Calculated properties

According to DFT-LDA, monoclinic C2BiO3 (C2/m) (remark: doubtful: it includes the strain energy of another functional's geometry) has an enthalpy of formation of -1.03 eV per atom.
At the r2SCAN+D3(BJ)-ATM level, orthorhombic In5AlN6 (Cmmm) shows a volume per atom of 11.9 A^3/atom.
At the DFT (r2SCAN) level, hexagonal YTiPt4Al2 (P-6m2) shows a volume per atom of 17.3 A^3/atom.
According to DFT-LDA, cubic TiPdNiAl (F-43m) has an elastic stiffness c44 of 79.59 GPa, a Voigt-Reuss-Hill Poisson ratio ν_VRH of 0.387, a v_L (polycrystal) of 5.788 km/s, a transverse elastic wave velocity in the polycrystal of 2.483 km/s and a Debye characteristic temperature from elastic data of 352.6 K.